Simulation summary

Calculations on Cl at the (221)[1-10] Σ9 STGB of fcc Ir (number of solute atoms per unit GB area = 1.13 nm⁻²) with RPBE (remark: the same calculation in r2SCAN missed its lab check) yield a strongest-binding-site segregation energy, relative to the most stable site in bulk Ir (negative if bound) of -1.70 eV.